{"compound": "Mn1 Ti1 V1 W1", "space_group": "F-43m", "system": "Cr incorporated on the Mn sublattice, sublattice concentration 1/8", "method": "PET-OMat-S (machine-learned potential)", "ΔE_sub [eV]": 0.4}
{"compound": "Al2 Nb1 Ru3", "space_group": "P4/mmm", "system": "Ga incorporated on the Al sublattice, sublattice concentration 1/8", "method": "DFT-HSE06", "ΔE_sub [eV]": 0.7}
{"compound": "Ag2CdSiS4", "space_group": "Pmn21", "system": "Se substituting for S (site 1 of 3), 1 in 16", "method": "PBEsol+D3(BJ)", "remark": "doubtful: it includes the strain energy of another functional's geometry", "ΔE_sub [eV]": 0.6}
{"compound": "B2 O6 Sn1 Ti1", "space_group": "R-3", "system": "Bi incorporated on the Ti sublattice, sublattice concentration 1/4", "method": "DFT-PBEsol", "remark": "doubtful: the cells may differ in a second way, such as a distortion that only some of them made, so their differences needn't come from the stated change", "ΔE_sub [eV]": 6.4}
{"compound": "Ag1 S2", "space_group": "Fmmm", "system": "Hg incorporated on the Ag sublattice, sublattice concentration 1/10", "method": "DFT-r2SCAN", "remark": "doubtful: it includes the strain energy of another functional's geometry", "ΔE_sub [eV]": 0.6}
{"compound": "Co2 P1 Si1 Y1", "space_group": "I4mm", "system": "S incorporated on the P sublattice, sublattice concentration 1/5", "method": "DFT-HSE06", "remark": "doubtful: it includes the strain energy of another functional's geometry", "ΔE_sub [eV]": 0.2}
{"compound": "ilmenite-type MgSiO3", "system": "Sb incorporated on the Mg sublattice, sublattice concentration 1/14", "method": "DFT-PBEsol", "remark": "doubtful: the cell isn't fully relaxed", "ΔE_sub [eV]": 8.4}
{"compound": "La2 Pt4 Si3 Sn1", "space_group": "C222", "system": "Ge incorporated on the Si sublattice (5-fold site), sublattice concentration 1/9", "method": "DFT-r2SCAN", "ΔE_sub [eV]": 0.3}
{"compound": "Br5 Cs1 Mg1 Rb2", "space_group": "Immm", "system": "Ca incorporated on the Rb sublattice, sublattice concentration 1/8", "method": "DFT-r2SCAN", "remark": "doubtful", "ΔE_sub [eV]": 1.6}
{"compound": "Mg2 O7 Zn5", "space_group": "Imm2", "system": "Hg incorporated on the Zn sublattice (site 1 of 3), sublattice concentration 1/10", "method": "SCAN+rVV10", "remark": "doubtful: it includes the strain energy of another functional's geometry", "ΔE_sub [eV]": 3.1}
{"compound": "Pt1 S4 Ti1", "space_group": "P-3m1", "system": "Al incorporated on the Pt sublattice, sublattice concentration 1/6", "method": "rVV10", "ΔE_sub [eV]": -1.5}
{"compound": "Ca6 Ga1 Mg1", "space_group": "C2/m", "system": "Al incorporated on the Ga sublattice, sublattice concentration 1/4", "method": "DFT-r2SCAN", "ΔE_sub [eV]": 0.5}